Simulation summary

Q: What does DFT (PBE) give for a C atom occupying a N lattice site (C_{N}) (site 4 of 4) in AlGa2N2P [#156] (1/12 substitution)?
A: The substitution energy is 0.81 eV.

Q: What does PBE+D4 give for a Se atom occupying a P lattice site (Se_{P}) in Al2B2N2AsP [#187] (1/4 substitution) (remark: doubtful: it includes the strain energy of another functional's geometry)?
A: The substitution energy is 1.49 eV.

Task: estimate the DFT (PBE) result for a Ge atom occupying a Ga lattice site (Ge_{Ga}) in ordered ScGa0.5Al0.5O3 [#146] (1/4 substitution).
Answer: substitution energy 2.33 eV

Q: What does PET-OMAD-S+D3(BJ) (machine-learned potential) give for a Nb atom occupying a Ta lattice site (Nb_{Ta}) (site 4 of 4) in Ta3S2 [#39] (1/24 substitution)?
A: The substitution energy is 0.03 eV.